Simulation summary

Pb2AsI (space group Amm2, #38) by LDA → frequency of the lowest Γ-point optical mode (negative values denote imaginary frequencies) -61.13 1/cm
MoNi (space group P4/mmm), -0.8% biaxial strain in the (001) plane by PBEsol → frequency of the lowest Γ-point optical mode (negative values denote imaginary frequencies) 184.9 1/cm
RbAu4Ga6 (space group P-6m2, #187) by PET-OMat-S (machine-learned potential) → frequency of the lowest Γ-point optical mode (negative values denote imaginary frequencies) 44.11 1/cm
PbZnSSe (space group Pmm2, #25) by LDA → frequency of the lowest Γ-point optical mode (negative values denote imaginary frequencies) 43.23 1/cm
copper(II) sulfide (space group P42/mmc, #131), under an applied pressure of 20 GPa by PBE → frequency of the lowest Γ-point optical mode (negative values denote imaginary frequencies) 100.3 1/cm
Ge3Si2C (space group P3m1, #156) by GFN1-xTB (tight binding) → frequency of the lowest Γ-point optical mode (negative values denote imaginary frequencies) 57.51 1/cm
LuGaO3 (space group Cm, #8) by PBEsol → frequency of the lowest Γ-point optical mode (negative values denote imaginary frequencies) 86.37 1/cm, ε_∞ (isotropic average) 3.316, directionally averaged long-wavelength refractive index 1.821
dhcp aluminum by PET-OMAD-S (machine-learned potential) → frequency of the lowest Γ-point optical mode (negative values denote imaginary frequencies) 98.45 1/cm
ordered CdS0.5Se0.5, 2D slab, same cell size and shape as Sn2SSe by PET-OMat-S (machine-learned potential) → frequency of the lowest Γ-point optical mode (negative values denote imaginary frequencies) -108.3 1/cm
NaCuCl2 (space group P4/mmm, #123) by PET-OMat-S (machine-learned potential) → frequency of the lowest Γ-point optical mode (negative values denote imaginary frequencies) -95.88 1/cm
CdMgSe2 (space group P3m1) by PBE → frequency of the lowest Γ-point optical mode (negative values denote imaginary frequencies) 44.04 1/cm
ordered Sn0.5Ge0.5O2 (space group Cmmm, #65), uniaxially strained by +4.5% along [100] by PET-MAD-S 1.6 (machine-learned potential) → frequency of the lowest Γ-point optical mode (negative values denote imaginary frequencies) 150.5 1/cm
In2Ga3P5 (space group R3m) by PET-OMat-S (machine-learned potential) → frequency of the lowest Γ-point optical mode (negative values denote imaginary frequencies) 41.87 1/cm
Zn2STe (space group P-4m2), -0.75% biaxial strain in the (110) plane by PET-OMAD-S (machine-learned potential) → frequency of the lowest Γ-point optical mode (negative values denote imaginary frequencies) 66.94 1/cm
TiSSe (space group P3m1, #156) by PBE+D3(BJ) → frequency of the lowest Γ-point optical mode (negative values denote imaginary frequencies) 134.0 1/cm
TaS2, sheet, +1% biaxial strain in its plane by CHGNet 0.3.0 (machine-learned potential) → frequency of the lowest Γ-point optical mode (negative values denote imaginary frequencies) 135.5 1/cm